Computed values

Compound	Case	Method	Remark	Result
a shorted capacitor of polar (Pca21) Hf0.5Zr0.5O2 (111) between Ru(0001) electrodes	6 cation planes thick, ordered alloy, hcp Ru strained to fit the film, abrupt single-domain model, polarization counted from cubic fluorite, with Sr in place of all the outermost cations and 1 O removed for each outermost cation at its top interface, polarized toward the top interface, at the interface that the polarization points away from	r2SCAN+rVV10	not checked against measurements	interplanar distance from the film's interfacial cation layer to the nearest electrode plane 2.90 Å; intralayer buckling of the electrode's 1st layer 0.15 Å; electrode Bader charge (half nearest the interface) 1.39 e/nm²; mean Bader charge on the outermost oxygen atoms of the film -1.24 e; maximum height of the film's O atoms above its outermost cation plane 0.98 Å
shorted capacitor of monoclinic (P21/c) HfO2 (001) between O-ended RuO2(100) electrodes	8 cation planes thick, clamped to the polar phase's lattice, twofold axis a along the polar phase's long axis, rutile RuO2 strained to fit the film, single domain, at the wider of its two interfaces	r2SCAN+rVV10	not checked against measurements; an electrode reconstructed; an interface reacted; the film reconstructed here	interplanar distance from the film's interfacial cation layer to the nearest electrode plane 1.81 Å; intralayer buckling of the electrode's 1st layer 0.63 Å; electrode Bader charge (half nearest the interface) -1.32 e/nm²; mean Bader charge on the outermost oxygen atoms of the film -1.15 e; maximum height of the film's O atoms above its outermost cation plane 1.24 Å
ferroelectric o-phase (Pca21) HfO2 (001) layer between two grounded Ti-terminated TiN (111) contacts	8 cation planes thick, rock-salt TiN strained to fit the film, abrupt single-domain model, polarization counted from cubic fluorite, with 1/2 O removed and 1/2 N added for each outermost cation at its top interface, polarized toward the top interface, at the interface that the polarization points away from	r2SCAN+rVV10	not checked against measurements	interplanar distance from the film's interfacial cation layer to the nearest electrode plane 2.75 Å; intralayer buckling of the electrode's 1st layer 0.19 Å; electrode Bader charge (half nearest the interface) 6.21 e/nm²; mean Bader charge on the outermost oxygen atoms of the film -1.40 e; maximum height of the film's O atoms above its outermost cation plane 1.65 Å
hexagonal wurtzite Al0.75Y0.25N(0001) slab between the N-terminated (111) surfaces of two ZrN electrodes shorted together	8 cation planes thick, ordered alloy with zigzag chains of the rarer cation, rock-salt ZrN strained to fit the film, single domain, at the interface that the polarization points toward	r2SCAN+rVV10	not checked against measurements; an electrode reconstructed; an interface reacted	interplanar distance from the film's interfacial cation layer to the nearest electrode plane 2.01 Å; intralayer buckling of the electrode's 1st layer 0.21 Å; electrode Bader charge (half nearest the interface) -4.73 e/nm²; mean Bader charge on the outermost nitrogen atoms of the film -2.27 e; maximum height of the film's N atoms above its outermost cation plane -0.39 Å
wurtzite-phase Al0.67Sc0.33N (0001) layer between two grounded Ru (0001) contacts	10 cation planes thick, ordered alloy with zigzag chains of the rarer cation, hcp Ru strained to fit the film, abrupt single-domain model, at the interface that the polarization points away from	r2SCAN+rVV10	not checked against measurements	interplanar distance from the film's interfacial cation layer to the nearest electrode plane 2.56 Å; intralayer buckling of the electrode's 1st layer 0.21 Å; electrode Bader charge (half nearest the interface) 2.04 e/nm²; mean Bader charge on the outermost nitrogen atoms of the film -1.92 e; maximum height of the film's N atoms above its outermost cation plane 0.81 Å
short-circuited W(110)/Hf0.5Zr0.5O2(001)/W(110) capacitor with a polar Pca2_1 film	8 cation planes thick, ordered alloy, bcc W strained to fit the film, single domain, polarization counted from cubic fluorite, with Sn in place of all the outermost cations at its top interface, polarized away from the top interface, at the interface that the polarization points away from	r2SCAN+rVV10	not checked against measurements; an interface reacted	interplanar distance from the film's interfacial cation layer to the nearest electrode plane 2.85 Å; intralayer buckling of the electrode's 1st layer 0.28 Å; electrode Bader charge (half nearest the interface) 6.57 e/nm²; mean Bader charge on the outermost oxygen atoms of the film -1.14 e; maximum height of the film's O atoms above its outermost cation plane 1.69 Å
shorted capacitor of polar (Pca21) Hf0.5Zr0.5O2 (001) on Ti-ended TiN(111) and under Nb-ended NbN(111)	8 cation planes thick, ordered alloy, rock-salt TiN and rock-salt NbN strained to fit the film, abrupt single-domain model, polarization counted from cubic fluorite, polarized toward the top interface, at the interface that the polarization points toward	r2SCAN+rVV10	not checked against measurements; an electrode reconstructed; the film reconstructed here	interplanar distance from the film's interfacial cation layer to the nearest electrode plane 2.65 Å; intralayer buckling of the electrode's 1st layer 0.35 Å; electrode Bader charge (half nearest the interface) 2.63 e/nm²; mean Bader charge on the outermost oxygen atoms of the film -1.34 e; maximum height of the film's O atoms above its outermost cation plane 1.39 Å
V(110)/w-GaN(0001)/V(110) capacitor in short circuit	8 cation planes thick, bcc V strained to fit the film, single domain, at the interface that the polarization points toward	r2SCAN+rVV10	not checked against measurements; an interface reacted; the film reconstructed here	interplanar distance from the film's interfacial cation layer to the nearest electrode plane 2.33 Å; intralayer buckling of the electrode's 1st layer 0.50 Å; electrode Bader charge (half nearest the interface) 8.74 e/nm²; mean Bader charge on the outermost nitrogen atoms of the film -1.58 e; maximum height of the film's N atoms above its outermost cation plane 2.36 Å
a shorted capacitor of polar (Pca21) Hf0.5Zr0.5O2 (001) between Ti-ended TiN(111) electrodes	8 cation planes thick, ordered alloy, rock-salt TiN strained to fit the film, abrupt single-domain model, polarization counted from cubic fluorite, with La in place of all the outermost cations and 1/2 O removed for each outermost cation at its top interface, polarized toward the top interface, at the interface that the polarization points toward	r2SCAN+rVV10	not checked against measurements; the film reconstructed here	interplanar distance from the film's interfacial cation layer to the nearest electrode plane 2.97 Å; intralayer buckling of the electrode's 1st layer 0.14 Å; electrode Bader charge (half nearest the interface) 1.02 e/nm²; mean Bader charge on the outermost oxygen atoms of the film -1.45 e; maximum height of the film's O atoms above its outermost cation plane 1.72 Å
shorted capacitor of wurtzite Al0.67Sc0.33N (0001) on Mo(110) and under Ti-ended TiN(111)	8 cation planes thick, ordered alloy with zigzag chains of the rarer cation, bcc Mo and rock-salt TiN strained to fit the film, abrupt single-domain model, polarized away from the top interface, at the interface that the polarization points away from	r2SCAN+rVV10	not checked against measurements; the top electrode is strained by up to 5.6%	interplanar distance from the film's interfacial cation layer to the nearest electrode plane 2.46 Å; intralayer buckling of the electrode's 1st layer 0.10 Å; electrode Bader charge (half nearest the interface) 5.88 e/nm²; mean Bader charge on the outermost nitrogen atoms of the film -2.18 e; maximum height of the film's N atoms above its outermost cation plane 0.85 Å
short-circuited W(110)/HfO2(001)/W(110) capacitor with a polar Pca2_1 film	8 cation planes thick, bcc W strained to fit the film, abrupt single-domain model, polarization counted from cubic fluorite, with 1/2 N added for each outermost cation at its top interface, polarized away from the top interface, at the interface that the polarization points away from	r2SCAN+rVV10	not checked against measurements	interplanar distance from the film's interfacial cation layer to the nearest electrode plane 2.94 Å; intralayer buckling of the electrode's 1st layer 0.16 Å; electrode Bader charge (half nearest the interface) 7.59 e/nm²; mean Bader charge on the outermost nitrogen atoms of the film -1.40 e; mean Bader charge on the outermost oxygen atoms of the film -1.23 e; maximum height of the film's N atoms above its outermost cation plane 1.77 Å
short-circuited Mo(110)/Hf0.5Zr0.5O2(001)/Mo(110) capacitor with a polar Pca2_1 film	8 cation planes thick, ordered alloy, bcc Mo strained to fit the film, abrupt single-domain model, polarization counted from cubic fluorite, with Ti in place of the metal of the electrode's first plane at its top interface, polarized away from the top interface, at the interface that the polarization points away from	r2SCAN+rVV10	not checked against measurements	interplanar distance from the film's interfacial cation layer to the nearest electrode plane 2.82 Å; intralayer buckling of the electrode's 1st layer 0.25 Å; electrode Bader charge (half nearest the interface) 6.09 e/nm²; mean Bader charge on the outermost oxygen atoms of the film -1.40 e; maximum height of the film's O atoms above its outermost cation plane 1.69 Å